Simulation summary

Calculations on rhombohedral Nb4WSe10 (space group R3m, rhombohedral) (-1.5% (0001) biaxial strain) with r2SCAN+rVV10 yield a near-Fermi-level density of states (DOS, window half-width ≈ 0.4 eV) of 0.571 states/eV per atom, an E(ε) − E(0) of 6.532 meV/atom and an average in-plane stress (tensile positive) of -3.239 GPa.
Measurements on SiO2 (Cc) find a refractive index of 1.47 (tridymite, at 589 nm, average over directions). Measurements on SiO2 (α-quartz, P3121) find an exciton binding energy of 0.6 eV (single crystal, approximate, absorption edge minus first exciton peak). With G0W0+BSE, we obtain for monoclinic silica (space group Cc, monoclinic) a binding energy of the first direct exciton of 1.371 eV and a refractive index at 589 nm including excitonic effects of 1.490.
Calculations on PbP (space group R-3m) with rev-vdW-DF2 yield a cell volume per atom of 29 Å³ per atom.
With LDA, we obtain for tetragonal Cs2MnF5 (space group P4/mmm, tetragonal) (+1.5% (001) biaxial strain) (remark: not the ground state) a net magnetic moment μ of 0.5 Bohr magnetons per atom.
Calculations on cubic Rb3CrH6 (space group Fm-3m, cubic) with HSE06 yield a Hill-averaged Poisson ratio of 0.260, a longitudinal wave velocity of the polycrystalline aggregate of 3.576 km/s, a polycrystalline shear wave velocity of 2.038 km/s and a Θ_D (elastic) of 260.2 K.
Calculations on monoclinic CuGe2As3 (space group Cc, monoclinic) with PBEsol yield a formation energy of 0.0 eV/atom.
Calculations on trigonal In5Ga3Se7S (space group P3m1, trigonal) (+2.4% (0001) biaxial strain) with GW (G₀W₀@PBEsol) (remark: doubtful: a single step from semilocal orbitals may not be sound here) yield a theoretical min. direct gap of 0.650 eV.
Calculations on tetragonal YCo2B2 (space group I4/mmm, tetragonal) (constrained to the YCo2P2 lattice) with PBEsol yield a near-Fermi-level density of states (DOS, window half-width ≈ 0.2 eV) of 0.676 states/eV per atom.
Calculations on trigonal Ta2SnS4Se2 (space group P3m1, trigonal) (+1.2% (0001) biaxial strain) with vdW-DF-cx yield a near-Fermi-level density of states (DOS, window half-width ≈ 0.2 eV) of 0.702 states/eV per atom.
With r2SCAN, we obtain for tetragonal Nb3Ta5 (space group P4/mmm, tetragonal) (constrained to the V3Ta5 lattice) an average nearest-neighbour interatomic distance of 2.762 Å and an avg. NN distance at the Nb site (8 neighbors) of 2.764 Å.
With HSE06, we obtain for trigonal YSc2Te3 (space group P-3m1, trigonal) a theoretical band-gap energy of 0.0 eV.
With r2SCAN, we obtain for orthorhombic TaNb2MoW12 (space group Fmmm, orthorhombic) (under 8 GPa) a cell volume per atom of 16 Å³ per atom.